InGaZnO₄ (amorphous, low density, 4.75 g/cm³), O atom (bonded to 2 Ga and 1 Zn; 3.97 Å from the defect) at interstitial H (charge -1; as H on metal; nearest metals In at 1.9 Å, In at 2.1 Å, In at 2.8 Å, In at 2.8 Å and Zn at 2.9 Å) / r2SCAN (remark: such values missed their lab check; a learned potential made the glass; the structure isn't a minimum in HSE06; usually not the lowest form at this charge) / oxygen-17 quadrupolar coupling C_Q: 5.39 MHz / electric-field-gradient (EFG) asymmetry η: 0.49
a-In–Ga–Zn–O with cation ratio In:Ga:Zn = 1:3:2, O atom (bonded to 2 In and 2 Zn at 1.93 to 2.28 Å), quenched structure 1, no defects / HSE06 on r2SCAN geometries (remark: such values missed their lab check; a learned potential made the glass) / oxygen-17 quadrupolar coupling C_Q: 2.89 MHz